When Cs₄Pb₄Sn₅ in No. 107 is calculated with r²SCAN with spin-orbit coupling, the CBM Rashba splitting parameter calculated with r²SCAN is 0.35 eV Å, the single-axis share of the spin texture at the conduction band minimum in r²SCAN is 95 %, the r2SCAN overall share of conduction-band-edge spins along a single axis is 88 % and the valley splitting Δv of the valence band edge at the r²SCAN level is 0.000 meV.

When CaHfLu₂O₆ in No. 4 is calculated with r²SCAN with spin-orbit coupling, the CBM Rashba splitting parameter calculated with r²SCAN is 0.14 eV Å, the single-axis share of the spin texture at the conduction band minimum in r²SCAN is 93 %, the r2SCAN overall share of conduction-band-edge spins along a single axis is 92 % and the valley splitting Δv of the valence band edge at the r²SCAN level is 0.000 meV.

When Ag₂GeTe₃ in No. 36 is calculated with r²SCAN with spin-orbit coupling, the CBM Rashba splitting parameter calculated with r²SCAN is 1.84 eV Å, the single-axis share of the spin texture at the conduction band minimum in r²SCAN is 91 %, the r2SCAN overall share of conduction-band-edge spins along a single axis is 91 % and the valley splitting Δv of the valence band edge at the r²SCAN level is 0.000 meV.

We ran r²SCAN with spin-orbit coupling on OsAsTe in P21 and found that its CBM Rashba splitting parameter calculated with r²SCAN is 0.17 eV Å, its single-axis share of the spin texture at the conduction band minimum in r²SCAN is 99 %, its r2SCAN overall share of conduction-band-edge spins along a single axis is 99 % and its valley splitting Δv of the valence band edge at the r²SCAN level is 0.000 meV.

When Cu₂RbS₄V in No. 40 is calculated with r²SCAN with spin-orbit coupling, the CBM Rashba splitting parameter calculated with r²SCAN is 0.02 eV Å and the valley splitting Δv of the valence band edge at the r²SCAN level is 0.000 meV.

We ran r²SCAN with spin-orbit coupling on Ba₂Lu₂S₅ in No. 38 and found that its CBM Rashba splitting parameter calculated with r²SCAN is 0.01 eV Å and its valley splitting Δv of the valence band edge at the r²SCAN level is 0.000 meV.

We ran r²SCAN with spin-orbit coupling on HP-Bi2O3 in P31c and found that its CBM Rashba splitting parameter calculated with r²SCAN is 0.26 eV Å, its single-axis share of the spin texture at the conduction band minimum in r²SCAN is 50 %, its r2SCAN overall share of conduction-band-edge spins along a single axis is 50 % and its valley splitting Δv of the valence band edge at the r²SCAN level is 0.000 meV.

We ran r²SCAN with spin-orbit coupling on RaCdSiTe4 in I-4 and found that its CBM Rashba splitting parameter calculated with r²SCAN is 0.08 eV Å, its single-axis share of the spin texture at the conduction band minimum in r²SCAN is 50 %, its r2SCAN overall share of conduction-band-edge spins along a single axis is 50 % and its valley splitting Δv of the valence band edge at the r²SCAN level is 0.000 meV.

When Zn3Al2Sb2Te3 in Imm2 is calculated with r²SCAN with spin-orbit coupling, the CBM Rashba splitting parameter calculated with r²SCAN is 0.04 eV Å and the valley splitting Δv of the valence band edge at the r²SCAN level is 0.000 meV.

We ran r²SCAN with spin-orbit coupling on AlGaTe₂ in No. 8 and found that its CBM Rashba splitting parameter calculated with r²SCAN is 0.26 eV Å, its single-axis share of the spin texture at the conduction band minimum in r²SCAN is 54 %, its r2SCAN overall share of conduction-band-edge spins along a single axis is 53 % and its valley splitting Δv of the valence band edge at the r²SCAN level is 0.000 meV.

We ran r²SCAN with spin-orbit coupling on NbO₅PbTl₃ in No. 8 and found that its CBM Rashba splitting parameter calculated with r²SCAN is 0.13 eV Å, its single-axis share of the spin texture at the conduction band minimum in r²SCAN is 95 %, its r2SCAN overall share of conduction-band-edge spins along a single axis is 95 % and its valley splitting Δv of the valence band edge at the r²SCAN level is 0.000 meV.